First-principles data

We ran HSE06 hybrid DFT on In$_3$GaSe$_4$ (Pm$\bar{3}$m) (remark: doubtful) and found that its energy relative to the composition-weighted average of InSe and GaSe in their Fm$\bar{3}$m forms is 8.770 meV/atom.